Calculated properties

Crystal	Space group	Method	Result
Ag2MgSiSe3S	Cm	r2SCAN	electronic permittivity 5.98; ionic permittivity 2.48; refractive index 2.45; birefringence 0.157; reflectance below the gap 0.176; electronic polarisability 28.9 Å³ per formula unit
β-Al2Te3	P21/c	HSE06	electronic permittivity 6.19; refractive index 2.49; birefringence 0.267; reflectance below the gap 0.182; electronic polarisability 25.2 Å³ per formula unit